Simulation summary

| Crystal | Space group | Theory | Computed band gap Eg [eV] |
|---|---|---|---|
| K7Ba4Bi5 | I-4, No. 82 | HSE06 hybrid DFT | 1.1 |